DD-PBE0 on HSE06 geometries gives the Pt(Hf) defect in ordered Hf0.5Zr0.5O2 [Pc] (polar orthorhombic phase, Hf and Zr in alternate (001) planes, charge +1, spin 1/2, about C1 symmetry, nucleus: Zr with 7 O at 2.01 to 2.38 Å, 2.38 Å from the atom with the most spin) (remark: not checked against measurements) a quadrupole coupling eQVzz/h of ⁹¹Zr of -46.6 MHz.

DD-PBE0 on HSE06 geometries predicts that Sr on Zr's site in monoclinic ZrO2 [P21/c] (charge -1, spin 1/2, about C1 symmetry, nucleus: Zr with 7 O at 2.05 to 2.25 Å, 3.14 Å from the atom with the most spin) (remark: this charge is never the stable one) has a quadrupole coupling eQVzz/h of ⁹¹Zr of -20.5 MHz and a net spin on the atom (in its Voronoi cell) of -0.004 electrons.

PBEsol on HSE06 geometries gives the V(O)–V(Si) center in tetragonal ZrSiO4 [I41/amd] (charge -1, spin 1/2, about C1 symmetry, nucleus: Zr with 8 O at 2.00 to 2.40 Å, 2.15 Å from the atom with the most spin) (remark: this charge is never the stable one) a quadrupole coupling eQVzz/h of ⁹¹Zr of 13.3 MHz and a net spin on the atom (in its Voronoi cell) of -0.007 electrons.